compound & space group & case & functional & result \\
\hline
VHfSe$_3$Te & P3m1 & at the lattice parameters of HfSnSe$_3$Te & HSE06+D3(BJ) & max. atomic spin moment m$_s$ 1.548 μB \\
Na4ZnAs2 & R-3m & -0.8% biaxial strain in the (0001) plane & AK13 & computed energy gap 2.7 eV \\